Simulation summary

Task: estimate the diffusion Monte Carlo on cohesion (with LDA's fixed nodes) result for weberite-type calcium pyroantimonate.
Answer: cohesive energy by diffusion Monte Carlo 5.06 eV per atom

Task: estimate the r2SCAN result for YPtGa [Pnma].
Answer: shear modulus 33.7 GPa and Young's modulus 92.7 GPa

Q: What does r2SCAN+U give for MnSnP2O8 [P21/m]?
A: The shear modulus is 38 GPa and the Young's modulus is 89 GPa.

Experiment gives YSb (Fm-3m) a density of 5.97 g/cm³ (298 K).
Task: estimate the r2SCAN result for rock-salt YSb [Fm-3m].
Answer: density 5.85 g/cm³, energy above competing phases -309 meV/atom and states at Fermi level 0.11 per eV per atom

Task: estimate the r2SCAN result for the (110) surface of HfNb2Mo [Immm].
Answer: work function 3.94 eV

Q: What does r2SCAN give for Al2NiDy [Cmcm]?
A: The bulk modulus is 99 GPa.

Task: estimate the r2SCAN+U result for CrVW2O8 [C2/m].
Answer: energy of formation -2.30 eV/atom

Experimentally, MgSnO3 (phase not stated) has an optical gap of 3.38 eV (film, direct allowed, spray-deposited from 1:1 Mg:Sn solution, annealed at 500 C, Tauc plot).
Task: estimate the r2SCAN result for MgSnO3 [Pm-3m].
Answer: calculated band gap 1.71 eV

Task: estimate the r2SCAN result for Ti4MnSb2 [I4/mcm].
Answer: bulk modulus 84 GPa

Q: What does r2SCAN+U give for Mn2LiF7 [C2/c] (remark: the magnetic order is undecided)?
A: The largest atomic moment is 3.29 μB, the magnetisation is 0.82 T and the lead of parallel spins over the best other order is 0.0 meV per magnetic atom.

Task: estimate the r2SCAN result for Zn3RhSr [P4/nmm].
Answer: density 6.24 g/cm³, energy above competing phases 4 meV/atom, cohesive energy 2.71 eV/atom and states at Fermi level 0.44 per eV per atom

Task: estimate the r2SCAN result for Al4BaS7 [Pmn21].
Answer: shear modulus 21 GPa and Young's modulus 52 GPa

When Li2O (Fm-3m) is measured, the cohesive energy is 4.01 eV per atom (heats of formation).
Task: estimate the AFQMC on cohesion (with the RPA's size correction) result for α-lithium oxide.
Answer: cohesive energy by AFQMC 4.02 eV per atom and share of the cohesive energy that comes from correlation 33.8 %

Task: estimate the r2SCAN result for tetragonal V2O5P.
Answer: shear modulus 96 GPa and Young's modulus 244 GPa

Q: What does r2SCAN give for SrGeTeO6 [P312]?
A: The shear modulus is 56 GPa and the Young's modulus is 144 GPa.

Task: estimate the HSE06 result for ZnInGaS4 [I-4].
Answer: calculated least direct gap 3.05 eV